{"formula": "TiNiSi4", "sg": "R-3m, #166", "case": "neutral Ni vacancy (V_Ni), 24 atoms per supercell", "xc": "DFT-PBEsol", "average outward displacement of the defect's nearest neighbors [Å]": -0.058, "largest displacement magnitude among host-lattice atoms [Å]": 0.214}